Zn_Si in TiSi(210) (Si/Ti-terminated, site depth 3.4 Å), axis convention b < c < a / rev-vdW-DF2 / height of Zn above the clean surface's top atoms: -3.34 Å / displacement of Zn from the lattice site: 0.03 Å / distance from Zn to the nearest Si: 2.38 Å / distance from Zn to the nearest Ti: 2.57 Å / Bader charge of Zn: -0.93 e / largest displacement of a host atom: 0.08 Å
Zn substituted for one Si atom in the top plane of the Si-terminated C49-TiSi2(021) surface, a < c < b setting / rev-vdW-DF2 (remark: the real surface would probably be partly covered by its own adatoms; metastable, as the impurity lies lower away from the site) / height of Zn above the clean surface's top atoms: 0.39 Å / displacement of Zn from the lattice site: 0.43 Å / distance from Zn to the nearest Si: 2.59 Å / distance from Zn to the nearest Ti: 2.75 Å / Bader charge of Zn: -0.15 e / largest displacement of a host atom: 0.13 Å